First-principles data

We ran r²SCAN+rVV10 on the reaction O-H* + MoF6 → O-MoF5* + HF (first ligand exchange) on hydroxylated monoclinic HfO2(-111) with 2.3 terminal and 2.3 bridging OH/nm² (1.31 nm² cell) (remark: not checked against measurements; includes a rearrangement after desorption; other bonds change too) and found that its desorption energy of the gaseous product is -0.22 eV. We ran rev-vdW-DF2//r²SCAN+rVV10 on the etch step (*O)2Si(OH)2 + H2O(g) + NH3(g) → (*O)Si(OH)3 + *OH + NH3(g) (H2O breaking the Si-O back bond, with NH3 as the proton's relay; once the site has reacted with 1 H2O) on (101) surface of α-cristobalite SiO2 with a single-silanol density of 4.9 nm⁻² (1.63 nm² cell) (remark: not checked against measurements; a better way to the gas may need less) and found that its desorption energy of the gaseous product is 0.76 eV.